Calculated properties

a free-standing (001) film of 6 cation layers cut from polar orthorhombic (Pca21) ZrO2, polar axis c, 1×2 cell, with 2 × (OH⁻ added on the positive face and H⁺ added on the negative face), doped with 1 La for Zr and 1 F for O per 53 Å² cell, dopants in the outermost cation layer at the polarization's negative face by PBEsol on r²SCAN+rVV10 geometries (remark: not checked against measurements) → solution energy (taking up hexagonal La2O3 and HF and giving off monoclinic ZrO2 and H2O) -2.472 eV per La
Pca2_1 Hf₀.₅Zr₀.₅O₂ (111) slab in vacuum (6 cation layers), polar axis c, Hf and Zr in alternate planes, with 1 × (OH⁻ added on the positive face and H⁺ added on the negative face), doped with 1 La for Hf and 1 interstitial H per 45 Å² cell, dopants in the middle layers by r²SCAN on r²SCAN+rVV10 geometries (remark: not checked against measurements) → solution energy (taking up hexagonal La2O3 and H2O and giving off monoclinic HfO2) 0.475 eV per La